{"compound": "tetragonal Tl₆Sb₅Bi", "space_group": "#115", "system": "Tl-site Ti (Ti_{Tl}) (site 2 of 3), 1 in 12", "method": "GGA-PBE", "ΔE_sub [eV]": 0.11}
{"compound": "rhombohedral SnPbTe₂", "space_group": "#166", "system": "Te-site Bi (Bi_{Te}), 1 in 14", "method": "LDA", "remark": "doubtful: it includes the strain energy of another functional's geometry", "ΔE_sub [eV]": 1.05}
{"compound": "boron subarsenide (B₆As)", "system": "As-site Se (Se_{As}), 1 in 4", "method": "GGA-PBEsol", "ΔE_sub [eV]": 1.39}
{"compound": "monoclinic ordered Hg₀.₄Zn₀.₆S₀.₄Te₀.₆", "space_group": "#8", "system": "Zn-site Ga (Ga_{Zn}) (site 1 of 3), 1 in 9", "method": "revTPSS", "remark": "doubtful: it includes the strain energy of another functional's geometry", "ΔE_sub [eV]": 0.79}
{"compound": "theta-Al2O3", "space_group": "C2/m", "system": "N substituting for O (site 2 of 3), 1 in 18", "method": "PBE+D3(BJ)", "remark": "doubtful: it includes the strain energy of another functional's geometry", "ΔE_sub [eV]": 4.97}
{"compound": "cubic SnC₇", "space_group": "#215", "system": "Sn-site Al (Al_{Sn}), 1 in 4", "method": "LDA", "ΔE_sub [eV]": -3.69}
{"compound": "monoclinic PdNiSi", "space_group": "#8", "system": "Si-site Cu (Cu_{Si}) (next to 4 Ni and 5 Pd), 1 in 9", "method": "r²SCAN", "remark": "doubtful: it includes the strain energy of another functional's geometry", "ΔE_sub [eV]": 2.31}
{"compound": "rhombohedral Y₃InN₄", "space_group": "#166", "system": "Y-site Sn (Sn_{Y}) (site 1 of 2), 1 in 12", "method": "MACE-MPA-0+D3(BJ) (machine-learned potential)", "ΔE_sub [eV]": 4.60}
{"compound": "hexagonal BaAlSi", "space_group": "#187", "system": "Ba-site La (La_{Ba}), 1 in 8", "method": "GGA-PBEsol", "ΔE_sub [eV]": -0.46}
{"compound": "trigonal SnSi₂Ge₃", "space_group": "#156", "system": "Sn-site Ga (Ga_{Sn}), 1 in 4", "method": "GGA-PBE", "remark": "doubtful: it includes the strain energy of another functional's geometry", "ΔE_sub [eV]": -0.50}
{"compound": "Si2CGe", "space_group": "P3m1", "system": "Sn substituting for Ge, 1 in 9", "method": "r²SCAN", "ΔE_sub [eV]": 1.70}
{"compound": "SnSi5", "space_group": "P3m1", "system": "As substituting for Sn, 1 in 4", "method": "GGA-PBEsol", "ΔE_sub [eV]": -0.17}
{"compound": "cubic Ga₄P₃N", "space_group": "#215", "system": "N-site Se (Se_{N}), 1 in 4", "method": "RPBE", "remark": "doubtful: it includes the strain energy of another functional's geometry", "ΔE_sub [eV]": -1.38}
{"compound": "trigonal ordered Si₀.₅Sn₀.₅", "space_group": "#156", "system": "Sn-site Bi (Bi_{Sn}) (next to 4 Sn), 1 in 12", "method": "SCAN", "remark": "doubtful: it includes the strain energy of another functional's geometry", "ΔE_sub [eV]": 0.63}
{"compound": "rhombohedral CdGeO₃", "space_group": "#167", "system": "Ge-site Si (Si_{Ge}), 1 in 8", "method": "LAK", "remark": "doubtful: it includes the strain energy of another functional's geometry", "ΔE_sub [eV]": -2.13}
{"compound": "monoclinic ordered Li₂Ge₀.₅Si₀.₅S₃", "space_group": "#8", "system": "Li-site Zn (Zn_{Li}) (site 2 of 2), 1 in 12", "method": "GGA-PBE", "ΔE_sub [eV]": 1.77}